Computed values

formula, space group, system, functional, remark, result
InKS₂, #160, -, DFT-PBEsol, -, elastic tensor component C33 90.30 GPa; elastic tensor component C44 22.38 GPa; isotropic Poisson ratio (VRH) 0.276; isotropic aggregate VP 4.612 km/s; vt (polycrystal) 2.565 km/s; Debye temperature from elastic wave velocities 296.7 K
ZnBeTeS, #8, -, DFT-r2SCAN, -, density 4.669 g cm⁻³; average nearest-neighbor distance 2.267 Å; lattice parameter a 12.69 Å; lattice parameter b 3.902 Å; lattice constant c 6.828 Å; β (conventional cell) 99.92 deg
LiFeO6Cl, P312, -, PBE0, -, maximum atom-resolved spin moment 1.793 μ_B
Ge₈SiC, #44, -2.4% biaxial strain parallel to (001), DFT-r2SCAN, -, mean atomic volume 19.5 A^3/atom
Cs2ZnSiTe4, I-42m, -, DFT-PBEsol, -, bulk elastic modulus 19 GPa
GaKS₃, #36, -, DFT-r2SCAN, doubtful, average ε∞ 6.043; orientationally averaged refractive index in the long-wavelength limit 2.458
PbMg₂S₃, #164, -, DFT-PBEsol, -, ΔHf -1.13 eV/atom
HgCd₂Mg₂Se₅, #44, -, DFT-r2SCAN, -, mean atomic volume 27.9 A^3/atom
AlGa₄YP₆, #156, -, vdW-DF3-opt1, doubtful, me* 0.97 m_e
ZnSnS₂, #5, -, DFT-PBEsol, -, mean bond length between the Zn site and its 4 nearest neighbours 2.355 Å
YAgGe, P63mc, -, DFT-HSE06, -, electronic DOS in a window of about ±0.2 eV centered on the Fermi energy 0.095 states/eV per atom
In₂Ag₂Sb, #164, -, DFT-HSE06, -, ΔHf 0.06 eV/atom
KO₃At, #161, -, DFT-r2SCAN, -, ΔHf -1.07 eV/atom
Al₂Ga₄ZnMgCa₂, #21, -, PET-MAD-S 1.6 (machine-learned potential), -, bulk elastic modulus 58 GPa
IrLa₆O₁₂, #148, -, vdW-DF-cx, doubtful: it includes the strain energy of another functional's geometry, ΔHf -3.10 eV/atom
Si5CGe4, I-4m2, +3.6% shear strain between [110] and [001], GFN1-xTB (tight binding), -, strain energy 4.370 meV per atom; shearing stress (τ) 1.922 GPa
Ga₂Co₃Ge₂, #71, -, DFT-PBEsol, -, Debye temperature from elastic wave velocities 416.0 K
AgPtSc₂, #123, -, DFT-HSE06, doubtful: it includes the strain energy of another functional's geometry, ΔHf -0.86 eV/atom
AlCuV, #107, -, DFT-r2SCAN, -, electronic DOS in a window of about ±0.2 eV centered on the Fermi energy 0.525 states/eV per atom; average vF 3.473 10⁵ m/s; Drude plasma energy ħω_p averaged over directions 3.725 eV; ωp (basal plane) 4.114 eV; intraband plasma frequency ωp (E ∥ c) 2.791 eV; directionally averaged resistivity–mean free path product 13.50 10⁻¹⁶ Ω m²
Sc₂CaO₄, #63, -, DFT-PBEsol, -, "lowest q = 0 optical phonon frequency ν_opt (minus sign if imaginary) 85.76 cm^-1; average ε∞ 4.620; average lattice thermal conductivity at 300 K 10.07 W/mK; isotopically pure lattice thermal conductivity κ_pure at 300 K, averaged over x, y and z 10.12 W/mK; orientationally averaged refractive index in the long-wavelength limit 2.149"
Ca3In2As4, C2/m, -, optB88-vdW, -, calculated energy band gap 0.36 eV
Al₃Ga₃Sb₅As, #156, -, DFT-PBEsol, -, "lowest q = 0 optical phonon frequency ν_opt (minus sign if imaginary) 30.43 cm^-1; average lattice thermal conductivity at 300 K 19.22 W/mK; lattice thermal conductivity κ⊥ (normal to c) at 300 K 22.36 W/mK; isotopically pure lattice thermal conductivity κ_pure at 300 K, averaged over x, y and z 19.52 W/mK"
Ga₂FeS₄, #111, -, MACE-MPA-0 (machine-learned potential), not the ground state, lowest q = 0 optical phonon frequency ν_opt (minus sign if imaginary) 99.24 cm^-1
AlInSb₂, #156, -, PET-OMat-S (machine-learned potential), -, "average lattice thermal conductivity at 300 K 11.69 W/mK; lattice thermal conductivity κ⊥ (normal to c) at 300 K 12.82 W/mK; lattice thermal conductivity parallel to c (300 K) 9.432 W/mK; isotopically pure lattice thermal conductivity κ_pure at 300 K, averaged over x, y and z 11.79 W/mK"
AlIn₂N₂Sb, #156, -, PET-OMat-S (machine-learned potential), -, elastic tensor component C11 102.3 GPa; elastic tensor component C12 50.43 GPa; elastic tensor component C13 20.47 GPa; elastic tensor component C33 33.10 GPa; elastic tensor component C44 -15.24 GPa
Ca4SeTe3, Cmmm, -, DFT (LDA), -, bulk elastic modulus 47 GPa
In2Si4O11, P-1, -, r2SCAN+D3(BJ), without LO-TO splitting, top zone-centre optical mode 1073 cm^-1
GaAlIn₂P₃As, #8, -, DFT-HSE06, -, highest Γ-point phonon frequency of the simulation cell 401.1 cm^-1; enthalpy of mixing ΔH_mix from the Cmm2 end members In₂Ga₂P₃As and In₂Al₂P₃As 0.819 meV per atom
WTaS3Se, P3m1, -, r2SCAN+rVV10, without LO-TO splitting, top zone-centre optical mode 390 cm^-1
Mo2RuRh3Si2, I4mm, -, DFT-PBEsol, doubtful: the cell and its end members may not have kept one structure, enthalpy of mixing ΔH_mix from the P4/mmm end members MoRu₂Si and MoRh₂Si -20.80 meV per atom
Al₃Co₂Mn, #65, -, DFT-PBEsol, not the ground state, mean atomic volume 11.5 A^3/atom
Mo₆GeSi, #200, -, DFT-PBEsol, without LO-TO splitting, top zone-centre optical mode 322 cm^-1